With r2SCAN meta-GGA, we obtain for Pd3PbBiS2 (R-3m) a ρ of 8.90 g/cm3, a ΔE vs. competing phases of 25 meV per atom and a total density of states (TDOS) at E_F of 0.36 per eV per atom.